Calculations on one triplet O2 molecule in glassy Al2O3 (static, min.-energy site, 1 cell, d(center–nearest atom) = 2.36 Å in pristine glass, min. contact d(O···Al) = 2.37 Å) with r²SCAN+rVV10 (remark: a learned potential made the glass; the search can miss sites where the gas takes an electron or reacts) yield a harmonic wavenumber ν̃ of the highest-frequency guest mode in a rigid glass matrix of 1570 cm^-1, a 2nd highest harmonic frequency of the guest (host atoms fixed) of 280 cm^-1, a rigid-host harmonic frequency ω of guest mode 3 (in descending order of frequency) of 200 cm^-1, a harmonic vibrational frequency of the guest's 4th highest mode with the glass atoms frozen of 180 cm^-1, a harmonic vibrational frequency of the guest's 5th highest mode with the glass atoms frozen of 150 cm^-1 and a harmonic vibrational frequency of the guest's 6th highest mode with the glass atoms frozen of 110 cm^-1.

With LAK on r²SCAN geometries, we obtain for an O atom (bonded to 2 In and 1 Ga at 1.87 to 2.11 Å) in a-In-Ga-O (cation ratio In:Ga = 2:1) (sample 6, generated by quenching, no defect introduced) (remark: such values missed their lab check; a learned potential made the glass) a ¹⁷O quadrupolar coupling constant C_Q of 4.24 MHz.

Calculations on the gas-phase reaction RhF6 + CH3CH2OH → Rh(CH3CH2O)F5 + HF with ωB97M-V//ωB97X-D3(BJ) (remark: this method missed its lab check on transition metals' reaction enthalpies; spin-contaminated; a ground state's spin is unsure; a species has a lower, rearranged form) yield a H(products) − H(reactants) at 298 K of -151.7 kJ mol⁻¹, a molar Gibbs energy change on reaction at 100 °C and a pressure of 1 bar of -151.8 kJ mol⁻¹, a molar Gibbs energy change on reaction at 200 °C and a pressure of 1 bar of -151.7 kJ mol⁻¹, a molar Gibbs energy change on reaction at 300 °C and a pressure of 1 bar of -151.8 kJ mol⁻¹ and a molar Gibbs energy change on reaction at 400 °C and a pressure of 1 bar of -152.0 kJ mol⁻¹.

Calculations on gaseous In(C13H25N2)(C4H9)2 (C13H25N2 has SMILES CC(=CC(C)=NC(C)(C)C)[N-]C(C)(C)C, C4H9 has SMILES [CH2-]C(C)C) (from the crystal structure (P21/c, Z = 4, primitive cell), Al-analogue packing assumed (hypothetical)) with rev-vdW-DF2 yield a total dipole moment of 1.42 D, a ⟨In–N⟩ of 2.238 angstrom and a ⟨In–C⟩ of 2.208 angstrom.

Calculations on Mg on Si's site next to interstitial O in 4H-SiC (P63mc) (4H polytype, charge -1, spin 1/2, on the quasi-cubic site of Si, about Cs symmetry, nucleus: Si with 4 C at 1.81 to 1.88 Å, 1.81 Å from the atom with the most spin, mean of 2 alike) with HSE06 (remark: the isotropic part lacks core polarization) yield a weakest principal silicon-29 hyperfine coupling of 30.9 MHz, a ²⁹Si principal hyperfine coupling constant (intermediate in magnitude) of 32.0 MHz and a ²⁹Si HF tensor principal value Aii (largest in magnitude) of 33.9 MHz.

Calculations on an O atom (neighbours Zn at 1.90 Å (which has 4 O), Zn at 1.93 Å (4 O), Zn at 2.02 Å (4 O), Zn at 2.15 Å (5 O); 2.83 Å from the defect) at interstitial H (charge -1; as H on metal; nearest metals Zn at 1.6 Å, Zn at 1.8 Å, Zn at 2.2 Å, Zn at 3.3 Å and Zn at 3.3 Å) in amorphous In-Zn oxide (In:Zn = 1:5) with LAK ΔSCF on r²SCAN geometries (remark: not checked against measurements; a learned potential made the glass; usually not the lowest form at this charge; includes a lasting rearrangement of the glass; without the cell's charged background, about 0.2 eV higher per unit of positive charge) yield an O 1s core-level binding energy shift relative to the O average in the defect-free film of -0.47 eV.

With rev-vdW-DF2, we obtain for the band of the Hf-O stretch of OH bonded to Hf (mixed with the motion of the slab's own bonds; the higher in wavenumber of 2 such; one mode per cell) at the reacting site before the step O-H* + O-Hf(OH)3* → (O)2Hf(OH)2* + H2O (earlier: HfCl4 binds at O-H and loses Cl as HCl, then H2O replaces the grafted group's Cl with OH, releasing HCl (three times)) on amorphous SiO2 with 4.1 OH per nm² (1.5 nm² cell) (remark: one small patch, and a learned potential made the glass) a bond length averaged over the stretching bonds of 1.927 angstrom.

With PBEsol on r²SCAN geometries, we obtain for Zn substituting for Ti in TiSi (Pnma, no. 62) (remark: not checked against measurements) a dissolution energy of Zn with elemental bulk Zn and Ti as reference states of 3.22 eV.

With PBEsol, we obtain for H migration along the hcp Ti (11-21)[1-100] symmetric tilt GB (remark: the same calculation in r2SCAN missed its lab check) a barrier to interstitial diffusion of H along [1-100] of 0.30 eV and a barrier to interstitial diffusion of H along [11-2-6] of 0.32 eV.

With harmonic transition-state theory on RPBE//rev-vdW-DF2, we obtain for *CH3CH(CH3)OH → *CH3CH(CH3)O + *H on CO*-precovered Ru(0001), 9.8 CO* nm⁻² (surface cell area 1.02 nm²) (remark: the barrier may be too high, as the path starts above the reactants' lowest state; may be too fast, as any rise to the separated fragments isn't counted; the reactant is unbound in this method, so this means little) a 200 °C forward rate constant, log10(k/s⁻¹) of 0.7, a 300 °C forward rate constant, log10(k/s⁻¹) of 2.7 and a 400 °C forward rate constant, log10(k/s⁻¹) of 4.2.

Calculations on an O atom (of a hydroxyl; neighbours Zn at 2.03 Å (which has 4 O), In at 2.23 Å (5 O), In at 2.24 Å (6 O); H at 0.969 Å; 0.97 Å from the defect) at interstitial H (charge +1; as a hydroxyl; nearest metals Zn at 2.3 Å, In at 2.4 Å, In at 2.6 Å, In at 2.7 Å and In at 3.5 Å) in amorphous mixed oxide of indium, gallium and zinc in the atomic proportions 3:2:1 with r²SCAN with a full core hole (remark: such values missed their lab check; a learned potential made the glass) yield an O K-edge absorption onset shift relative to the same atom without the defect of 2.16 eV and an O K-edge XAS centroid shift vs. the same atom in the defect-free structure of 0.82 eV.

Calculations on an As DB with one Al, one Ga and one In back bond near the Al2O3/As-terminated In0.5Ga0.5As(001) interface (1.0 Å into the In0.5Ga0.5As from interface 2, the lower As-terminated (001) face of In0.5Ga0.5As against Al2O3, total charge 0, reaction: As• + H2O → As-OH + H) with RPBE (remark: one path at one site in one model; a route with other bond changes is lower; the released atom ends up bonded, not free; an end point may not be fully relaxed; more than one step, with one saddle converged; the path dips below its start; HSE06 and r2SCAN have different tops; not checked against measurements) yield an ETS − EIS of 1.62 eV.

With HISS + transition-state theory with r²SCAN prefactors, we obtain for interstitial fluorine in low-density amorphous InGaZnO4 (5.53 g/cm³) (site-averaged) (remark: a learned potential made the glass; not checked against measurements; a lower hop is often missed; one hop doesn't show how mobile it is) a log10 of the lowest-barrier hop rate per second, charge -1, F moving to another site, at 100 °C of -2.5, a log10 of the lowest-barrier hop rate per second, charge -1, F moving to another site, at 250 °C of 1.9 and a log10 of the lowest-barrier hop rate per second, charge -1, F moving to another site, at 400 °C of 4.3.

Calculations on gaseous GaF3(C2H4) (name: (ethylene)trifluorogallium) with binary-encounter-Bethe (BEB) theory on G0W0 levels//ωB97X-D3(BJ) (remark: not checked against measurements) yield a total ionization cross section at an incident electron energy of 200 eV of 9.88 Å², a total ionization cross section at an incident electron energy of 500 eV of 6.53 Å² and a total ionization cross section at an incident electron energy of 1000 eV of 4.19 Å².

With r²SCAN, we obtain for Os diffusion via vacancies in TiN (Fm-3m, no. 225) (Ti-site substitutional–vacancy pair, vacancy also on the Ti site) a QTAIM (Bader) net atomic charge of Os at the saddle point of 1.02 e, a local magnetic moment on Os in the transition state of 0 μ_B, a saddle-point relaxation volume of 4.3 Å^3, a minimum Os-N distance at the transition state of 2.08 angstrom and a minimum Os-Ti distance at the transition state of 2.45 angstrom.

Calculations on gaseous Zr(NHMe)(NMe2)3⁺ (doublet, cation of: tris(dimethylamido)(methylamido)zirconium) with ωB97X-D3(BJ) yield a smallest zirconium–nitrogen internuclear separation (central atom to ligand) of 1.998 angstrom, a center-to-ligand d_max(Zr–N) of 2.272 angstrom, a N-Zr-N bond angle (min.) of 100 ° and a max. bond angle N-Zr-N of 116 °.

With r²SCAN+rVV10, we obtain for one CO molecule in glassy GeS2 (closest guest–host pair C···S at 2.79 Å, in one cell's bottleneck centred 2.21 Å from the nearest atom of the glass without the guest) (remark: a learned potential made the glass) a hop length d over the migration barrier of 2.7 angstrom, a maximum net displacement of a glass atom in the jump over the barrier of 0.4 angstrom, an energy barrier for that single jump from its higher-energy side at coarser settings of 0.01 eV and an activation energy for that single hop out of the deeper well (coarser computational settings) of 0.28 eV.

With one-shot HSE06 on r²SCAN+rVV10 orbitals and geometries, we obtain for a substrate-free Hf0.5Zr0.5O2 film 6 cation layers thick, cut parallel to the (100) plane of the non-polar Pbcn crystal (Miller indices referred to a 4.9 × 5.7 × 5.2 Å cell, alternating Hf and Zr planes, under -3% biaxial strain, clean surfaces) (remark: not checked against measurements; it may have no barrier to the lower form; only metastable) a surface formation energy (mean of both faces, relative to the equally strained crystal) of 2.0 J m-2 and an energy relative to the unstrained bulk monoclinic (P21/c) phase of 715.4 meV per cation.

Calculations on Ge diffusion via vacancies in ZrC (Fm-3m, no. 225) (Zr-site substitutional–vacancy pair, vacancy also on the Zr site) with r²SCAN yield a net atomic charge of Ge from Bader analysis, lowest-energy state of 0.66 e, a magnetic moment of Ge in the lowest-energy state of 0 μ_B, a relaxation volume in the lowest-energy state of -4.3 Å^3 and a d_min(Ge-C) in the lowest-energy configuration of 2.12 angstrom.

Calculations on a vacancy–Sr defect pair (Va_O–Sr_Zr) in baddeleyite (ZrO2) (charge -1, spin 1/2, on the O site with 3 Zr at a mean 2.09 Å, about C1 symmetry, nucleus: O with 4 Zr at 2.10 to 2.28 Å, 5.54 Å from the atom with the most spin) with HSE06 yield a p-projected spin magnetization within the atom's PAW sphere of 0.006 electrons.

With HSE06, we obtain for a vacancy–Al defect pair (Va_O–Al_Ga) in monoclinic Ga2O3 (CN(Ga site) = 6 O at 2.00 Å on average, CN(O site) = 3 Ga at 1.87 Å on average, total moment 1 μ_B in the +1 charge state and 0 μ_B in the 0 charge state, using the metastable structure of the +1 charge state) (remark: one charge is never the lowest (negative U); the pair isn't bound at some charges; the host also self-traps holes; such barriers missed their lab check, and real ones can be far lower) a classical barrier for hole capture at charge state 0 (configuration-coordinate diagram) of 0.16 eV and a Marcus activation energy for hole capture by the defect in charge state 0 of 0.09 eV.

With r²SCAN-D4//ωB97X-D3(BJ), we obtain for the gas-phase dissociative electron attachment e⁻ + Pt(NH2)(acac) → Pt(acac) + NH2⁻ (acac: acetylacetonato) (remark: not checked against measurements) a thermodynamic threshold (T = 0 K) of 3.23 eV.

With r²SCAN+rVV10, we obtain for a P adatom on Al(111) a d(ad–Al), shortest, most stable site of 2.34 angstrom, a height above the topmost atom of the clean surface at the most stable adsorption site of 1.64 angstrom, an abs(μ_spin) on the adatom (Hirshfeld, lowest site) of 0.00 μ_B and an energy in the hcp hollow less that in the fcc hollow of 0.186 eV.

With r²SCAN, we obtain for interstitially incorporated Ni in amorphous Zr2Al2O7 (charge state q = +1, electron chemical potential at midgap, average over the cells' most stable sites) (remark: not checked against measurements; a learned potential made the glass) a heat of solution relative to bulk Ni of 1.04 eV and a solution energy relative to a free Ni atom of -3.55 eV.

Calculations on an ordered monolayer of the phosphonic acid C6H6F9O3P (R-PO(OH)2 → RPO3H* + H*, R = 1H,1H,2H,2H-perfluorohexyl, H* on a surface anion) on bare monoclinic HfO2(001) (1.9 molecules per nm², 1 per cell) with rev-vdW-DF2 (remark: this kind of calculation missed its lab check; such tilts were far too large; protons moved, so the layer isn't quite the equation's product; includes a rearrangement of the surface) yield a tail-group tilt (from surface normal) of 74 °.

Calculations on Pca2₁ ZrO2 with 6.25% Er on cation sites, compensated by vacancies on 1.56% of O sites (in-plane cell vectors of the polar phase's (001) plane scaled by +2% biaxial strain, own orientation of lowest energy, one special quasi-random Zr30Er2O63 cell) with r²SCAN+rVV10 (remark: not checked against measurements; 4f levels left out) yield a calculated VBM–CBM gap (counting any defect levels) of 3.8 eV.

Calculations on Cd diffusion via vacancies in TiSi2 (Fddd, no. 70) (substituting for Si, as a complex with a vacant Si site, axes ordered a < b < c) with PBEsol on r²SCAN geometries (remark: the same calculation in r2SCAN missed its lab check) yield an extrinsic diffusion activation energy (fixed vacancy concentration) of 0.54 eV.

Calculations on (Mg,W)-codoped HfO2 in the non-polar Pbcn phase, with Mg on 3.12% and W on 3.12% of cation sites (relaxed lattice parameters and positions (zero stress), one Hf30MgWO64 SQS, no configurational averaging) with r²SCAN+rVV10 (remark: not checked against measurements) yield a pseudocubic lattice parameter, shortest axis of 4.887 angstrom, an intermediate pseudocubic lattice parameter of 5.197 angstrom and a maximum pseudocubic lattice parameter of 5.710 angstrom.

With RPBE//r²SCAN+rVV10, we obtain for the reaction NH2(g) + H* → NH3(g) (abstraction by a radical) at a surface N adatom on InN (0001) growth surface, 2×2, with N adatoms and H surface coverage (1.30 nm² surface cell) (remark: not checked against measurements; the surface has already gained unpaired spins) a reactant adsorption energy (negative if bound) of -0.83 eV.

With TASK, we obtain for a Ga vacancy near the interface of pseudomorphic In0.5Ga0.5As on InP(001) (8.1 Å into the In0.5Ga0.5As from interface 1, at a site bonded to 4 As) (remark: one site in one model; the defect moves or rebonds away from this site; a broken-symmetry spin state; the same calculation in HSE06 missed its lab check) a Hubbard U of the defect level, U_eff, with q = -1 as the middle charge state of -0.06 eV.

Calculations on a shorted capacitor of tetragonal (P4mm) PbZr0.5Ti0.5O3 (001) between Ag(001) electrodes (16 cation planes thick, ending in (Zr,Ti)O2 below and PbO above, ordered alloy, fcc Ag strained to fit the film, single domain, polarized away from the top interface, at the interface that the polarization points away from) with r²SCAN+rVV10 (remark: not checked against measurements; an interface reacted) yield a distance between the film's outermost cation plane and the first electrode plane of 2.52 angstrom, a first-layer buckling of the electrode of 0.00 angstrom, a Bader charge per unit area of the electrode half nearer the interface of 2.25 e/nm², an average net charge on the film's outermost oxygen atoms from Bader analysis of -1.18 e and a maximum protrusion of film oxygen beyond the film's outermost cations of 1.07 angstrom.

Calculations on an ordered monolayer of the phosphonic acid C8H19O3P (R-PO(OH)2 → RPO3H* + H*, R = octyl, H* on a surface anion) on bare tetragonal SrTiO3(001), TiO2-ended (1-molecule cell, 3.3 molecules/nm²) with rev-vdW-DF2 (remark: not checked against measurements) yield a monolayer formation energy per molecule from the uncoated substrate and the vapor (negative values favorable) of -3.68 eV and a grafting energy per unit area from the vapour onto the ungrafted surface (negative = favourable) of -12.2 eV/nm².